Simulation summary

HSE predicts that a neutral vacancy on the Sb sublattice (VSb) (site 3 of 7) in ordered In0.5Ga0.5P0.125Sb0.875 in Pm (relative to the pure elements, supercell of 32 atoms) (remark: doubtful: it includes the strain energy of another functional's geometry) has a formation energy E_f of 2.58 eV.
PET-OMat-S (machine-learned potential) predicts that the (0001) surface of gold gallium antimonide Au2Ga2Sb in P63/mmc (6.4 Å slab) has a specific surface energy of 0.42 J m-2.
GGA-PBEsol predicts that a (001)-oriented film of Yb-Pd-Zn compound YbPdZn (thickness ≈ 8 Å, Y substituted for the outermost Yb) has a mean nearest-neighbour distance of 2.657 Å, a vertical distance between the top and bottom atoms of 6.564 Å and a shortest interatomic distance between a substituted site and the remainder of the film of 2.769 Å.
B3PW91 gives a neutral vacancy on the O sublattice (VO) (next to 1 Cd, 1 Mg and 2 Sn) in ordered Mg1.5Cd0.5SnO4 in Imm2 (28 atoms per supercell) a computed widest band gap in the vicinity of the Fermi level of 2.583 eV and a computed energy gap between occupied and unoccupied states of 2.583 eV.
MACE-MPA-0 (machine-learned potential) gives the (110) surface of Pt-Pd-Zn compound Pt4PdZn5 in P4/mmm (4.0 Å slab) a specific surface energy of 1.41 J m-2.
r2SCAN+SOC gives Se replacing Te (SeTe) (site 3 of 3) in Sc5 Si1 Te5 in P-1 (1 out of 15) (remark: doubtful: it includes the strain energy of another functional's geometry) a substitution energy E_sub of -0.78 eV.
GGA-PBEsol predicts that C1 Hf1 N2 Nb2 in I4mm has a density of states N(E) averaged over approximately E_F ± 0.2 eV of 0.308 states/eV per atom, a Voigt–Reuss–Hill shear modulus of 168.9 GPa, a Young's modulus (Voigt–Reuss–Hill average) of 426.0 GPa, a C11 of 549.4 GPa, a C12 of 279.2 GPa and a C13 of 123.2 GPa.
r2SCAN+SOC gives the (100) surface of Ca-Mg-Ga compound Ca3Mg2Ga in Cmmm (8.0 Å slab) a density of states N(E) averaged over approximately E_F ± 0.2 eV of 0.803 states/eV per atom.
r²SCAN predicts that the Mg-Zr-Zn compound Mg2Zr2Zn in I4/mmm has a bulk modulus of 71 GPa.
TM gives Ga replacing Fe (GaFe) in Fe-Ir compound FeIr3 in Pm-3m (1 out of 8) (remark: doubtful) a density of states N(E) averaged over approximately E_F ± 0.4 eV of 1.047 states/eV per atom, a total spin moment m_s of the cell of 20.98 μB and a largest local magnetic moment (spin contribution) of 2.767 μB.
GGA-PBEsol gives the vanadium niobium oxide VNbO4 in Pbcn a bulk modulus of 242 GPa.
PET-MAD-S 1.6 (machine-learned potential) predicts that the yttrium scandium indium nitride YSc2InN in P4/mmm has a V/N of 19.4 A^3/atom.
HSE gives a neutral vacancy on the Cd sublattice (VCd) (site 1 of 3) in cadmium mercury telluride Cd5HgTe6 in R3 (24 atoms per supercell) (remark: doubtful: a hybrid seldom loses a moment, so this one has probably kept a false state from its start) a computed widest band gap in the vicinity of the Fermi level of 1.054 eV, a computed energy gap between occupied and unoccupied states of 0.000 eV, a total spin moment m_s of the cell of 0.000 μB and a largest local magnetic moment (spin contribution) of 0.006 μB.
HSE predicts that the (100) surface of cesium rubidium calcium chloride CsRbCaCl4 in I4mm (10.6 Å slab) has an electron affinity of 1.11 eV.
GGA-PBEsol gives Cs2 H6 Si1 in P-3m1 a m_e* of 0.39 m_0.
DFT-LDA predicts that F replacing Cl (FCl) in a sheet of Cl2 O2 Os1 (1 out of 8) has a density of states N(E) averaged over approximately E_F ± 0.4 eV of 0.687 states/eV per atom.
mBEEF gives F substituting for O (3-fold site) in CaPt2AuO6 in C2/m (1 in 18) (remark: doubtful: it includes the strain energy of another functional's geometry) a substitution energy E_sub of 0.36 eV.
r2SCAN+D4 gives BaSrCuSi2O7 in P21 a net spin moment of 0.08 μ_B/atom.
GGA-PBEsol gives Pt substituting for Rh (next to 3 Ge and 8 Zn) in Rh2Zn4GeSi in P-6m2 (1 in 8) a density of states N(E) averaged over approximately E_F ± 0.4 eV of 0.186 states/eV per atom.
GGA-PBEsol gives a neutral Ga vacancy (site 2 of 8) in Ga8P7As in P1 (32-atom cell, from the pure elements) (remark: doubtful) a formation energy E_f of 4.20 eV.
HSE predicts that HgZnSe2 in Pmn21 has a computed widest band gap in the vicinity of the Fermi level of 0.890 eV and a computed energy gap between occupied and unoccupied states of 0.890 eV.
r²SCAN gives the (101) surface of Fe-Ir compound Fe5Ir in P4/mmm (8.0 Å slab) a net spin moment of 2.61 μ_B/atom.
GGA-PBEsol predicts that neutral B at an interstitial site (B_i) in Zr-Rh-Co compound Zr4RhCo in I422 (24 atoms per supercell) has a density of states N(E) averaged over approximately E_F ± 0.4 eV of 1.066 states/eV per atom.
r2SCAN+rVV10 gives MgPt2Ni in P4/mmm a density of states N(E) averaged over approximately E_F ± 0.4 eV of 0.629 states/eV per atom, a spin polarisation in the vicinity of the Fermi level of -41.99 % and a largest local magnetic moment (spin contribution) of 0.892 μB.